Calculated properties

DFT (PBE) gives the (11-20) surface of GeSiC2 (R3m) (7.9 Å film) a work function Φ of 4.65 eV.
DFT (PBEsol) gives the (100) face of Ti8CN3 (Cmmm) (7.0 Å thick) an average nearest-neighbor distance ⟨d_NN⟩ of 2.025 Å, a separation of the film's two opposite outermost atomic planes of 6.067 Å and a shortest interatomic distance of 1.980 Å.
PBE+D3(BJ) predicts that Hg2SeTe (Pmc21) has an E_f of -0.11 eV/atom.
r2SCAN meta-GGA gives a (010) slab of PdNiSi2 (~11 Å thick, indexed on the ordered crystal's axes, outermost Si replaced by Sn) a calculated band gap E_g of 0.00 eV.
DFT (PBEsol) gives carbon-site boron (B_C) in CO2 (P3121) (on 1 of 18 sublattice sites) a total magnetization of the cell of 0.916 Bohr magnetons and a highest spin moment of any atom of 0.067 Bohr magnetons.
DFT (PBEsol) gives the (110) surface of YInN2 (P4/mmm) (4.8 Å film) a work function Φ of 3.64 eV.
r2SCAN meta-GGA predicts that MoW2S6 (Cm) has a calculated band gap E_g of 0.98 eV.
PET-OMat-S (machine-learned potential) predicts that CsTlCl3 (Fm-3m) has an E_f of -1.50 eV/atom.
HSE06 hybrid DFT predicts that a 2D form of Ge2SbBiSe5 (P3m1) (1 monolayer) (remark: doubtful) has an EA of 4.62 eV.
DFT (PBEsol) gives κ-Hf9W4S a lattice constant a of 8.596 Å and a c-axis lattice parameter of 8.493 Å.
Experimentally, HgTe (F-43m) has a density of 8.17 g/cm³. DFT (PBEsol) gives HgTe (F-43m) a density ρ of 7.875 g/cm^3, an average nearest-neighbor distance ⟨d_NN⟩ of 2.822 Å and an average bond length from Hg to its 4 closest atoms of 2.822 Å.
PBE+D3(BJ) predicts that Ta2MoReS8 (Cm) has an avg. interlayer spacing of 5.946 Å.
RPBE predicts that a 2D form of NbWS4 (Cm) (1 monolayer) has a work function Φ of 5.78 eV.
mBJ gives AlGaO3 (R3c) an electron band mass of 0.40 m_0.
DFT (PBEsol) predicts that the (110) surface of WP (I41md) (3.4 Å film) has an E_surf of 2.24 J/m².
DFT (PBE) gives a neutral vacant sulfur site (Va_S) in ReSTe (I-4m2) (supercell of 24 atoms) a mean radial shift ⟨Δr⟩ of the defect's first neighbours (negative if inward) of -0.026 Å and a maximum change in position of a host atom of 0.058 Å.